DFT results

Co3NiCu3 [Imm2] / r²SCAN / magnetization M: 0.87 Bohr magnetons per atom
FePt4Ni3 [I4/mmm] / HSE / theoretical band gap Eg: 0.00 eV
MnFe3Ni2 (001) surface [C2/m], film thickness 10.4 Å / r²SCAN / theoretical band gap Eg: 0.00 eV
SnTiO3, neutral Sn-on-Ti antisite in a sheet, 30-atom cell / r²SCAN / IP: 5.80 eV
CoNiGe, film, in (10-10) orientation,, slab thickness of about 11 Å, surface indexed in the ordered cell / PBEsol+DMFT / largest long-lived d-shell local moment in the paramagnetic state: 0.927 Bohr magnetons / largest instantaneous d-shell magnetic moment: 1.592 Bohr magnetons / ratio of the quasiparticle effective mass to the band mass: 2.265
Cu2Al4AsPSe4 [C222] / BEEF-vdW / effective mass of electrons: 0.16 m_e
ordered Sn0.375Ge0.625Se0.125Te0.875 [P1], neutral Sn vacancy (site 1 of 3), vs. pure elements, 32 atoms/cell / MACE-MPA-0 (machine-learned potential) / defect formation energy: 0.39 eV
AgS2 [Fmmm], Cu substituting for Ag, 1 in 10 / LDA (remark: doubtful: it includes the strain energy of another functional's geometry) / substitutional energy: -0.21 eV